## ScZr$_2$InN (P4/mmm, no. 123), neutral O in an interstitial position (O$_{i}$), 30-atom simulation cell, with respect to the elemental phases
LDA results
remark: doubtful: it includes the strain energy of another functional's geometry
defect formation enthalpy ΔH$_f$: -4.70 eV

## Ca6Pt5Ag, (010) film, about 7 Å thick ({110} on the underlying cubic axes), with Mg for the outermost Ca
MVS results
calculated band gap E$_g$: 0.00 eV

## Ba4Ag3Cu (Pmm2), neutral Ag-on-Cu antisite, 32-atom cell
PBEsol results
mean density of states in a window of roughly ±0.4 eV centred on E$_F$: 0.749 states/eV per atom

## YPd$_2$Al$_3$ (P6/mmm, no. 191)
HSE06 results
mean density of states in a window of roughly ±0.4 eV centred on E$_F$: 0.342 states/eV per atom

## YVO$_4$ (I4$_1$/amd, no. 141), Dy incorporated on the Y sublattice (Dy$_{Y}$), substituted fraction x = 1/6
PBEsol+SOC results
total magnetic moment per cell: 4.913 μ_B
max. atomic spin moment m$_s$: 4.772 μ_B
largest absolute orbital contribution to an atom's magnetic moment: 2.718 μ_B

## In$_4$BSb$_5$ (Cm, no. 8), neutral O in an interstitial position (O$_{i}$), cell size N$_{atoms}$ = 30
HSE06 results
mean density of states in a window of roughly ±0.4 eV centred on E$_F$: 0.007 states/eV per atom

## NdSeF (P4/nmm, no. 129)
PBEsol results
max. atomic spin moment m$_s$: 2.999 μ_B

## TaNb$_2$Mo$_5$ (I4/mmm, no. 139)
r2SCAN results
formation energy from the elements: -0.13 eV/atom